At the DFT (PBE) level, the NiPtSi₂(110) surface (P4mm) (film thickness 4.6 Å) (remark: doubtful: it includes the strain energy of another functional's geometry) shows a γ_surf of 0.8 J/m2. At the DFT (PBE) level, the (001) surface of Th2S3-type Ti2O3 (Pnma) (4.1 Å film) shows a γ_surf of 1.7 J/m2. According to SevenNet-l3i5 (machine-learned potential), the GaInO₃(0001) surface (R3̄) (film thickness 9.5 Å) has a γ_surf of 1.0 J/m2. At the SevenNet-l3i5 (machine-learned potential) level, the (100) surface of Pt2GeSi (Pmn21) (3.6 Å film) shows a γ_surf of 0.8 J/m2. According to MACE-MPA-0 (machine-learned potential), the molybdenum phosphide(112̄0) surface (P6̄m2) (film thickness 8.1 Å) has a γ_surf of 2.3 J/m2. At the DFT (PBEsol) level, the CoMnVSc(110) surface (P4mm) (film thickness 6.2 Å) (remark: doubtful) shows a γ_surf of 2.3 J/m2. Experiment gives KCl (Fm-3m) a mean surface energy of 0.11 J/m² (298 K). According to DFT-LDA, the rock-salt potassium chloride(110) surface (Fm3̄m) (film thickness 6.6 Å) has a γ_surf of 0.4 J/m2. At the PET-MAD-S 1.6 (machine-learned potential) level, the Ti₂SiGe(010) surface (C2/m) (film thickness 5.5 Å) shows a γ_surf of 1.7 J/m2. According to DFT (PBEsol), the (110) surface of RuIr (P4/mmm) (5.7 Å film) (remark: doubtful: it includes the strain energy of another functional's geometry) has a γ_surf of 3.6 J/m2. According to DFT (PBEsol), the (110) surface of VWSi4 (C2/m) (8.8 Å film) has a γ_surf of 2.5 J/m2. According to DFT-LDA, a (100) slab of naumannite (silver selenide) (film thickness 4.5 Å) (remark: doubtful: it includes the strain energy of another functional's geometry) has a γ_surf of 0.6 J/m2. At the r2SCAN meta-GGA level, the Mg₃SSe₂(101̄0) surface (P3̄m1) (film thickness 9.8 Å) shows a γ_surf of 1.1 J/m2. At the PET-OMAD-S (machine-learned potential) level, the Zr₂HfCN₂(010) surface (Imm2) (film thickness 9.1 Å) shows a γ_surf of 1.5 J/m2. According to r2SCAN meta-GGA, the Fe₂BaS₃(110) surface (Cmcm) (film thickness 20.3 Å) (remark: doubtful: it includes the strain energy of another functional's geometry) has a γ_surf of 0.4 J/m2. At the PET-MAD-S 1.6 (machine-learned potential) level, the (11-20) surface of Pb2SeTe (R-3m) (6.7 Å film) shows a γ_surf of 0.5 J/m2. According to DFT (PBE), the anti-NiAs-type niobium nitride(101̄0) surface (film thickness 10.3 Å) has a γ_surf of 2.2 J/m2.